{"formula": "MgGe", "sg": "P4/mmm, No. 123", "case": "(201) surface plane", "xc": "r²SCAN", "remark": "perhaps lowered by a distortion", "surface energy [J/m²]": 0.49}
{"formula": "W₃Ge", "sg": "Pm3̄n, No. 223", "case": "(310) surface plane", "xc": "r²SCAN", "surface energy [J/m²]": 2.65}
{"formula": "Zr₂Nb", "sg": "P3̄m1, No. 164", "case": "(011̄2) surface plane", "xc": "r²SCAN", "surface energy [J/m²]": 1.63}
{"formula": "C40 WAl₂", "case": "(101̄0) surface plane", "xc": "r²SCAN", "surface energy [J/m²]": 1.64}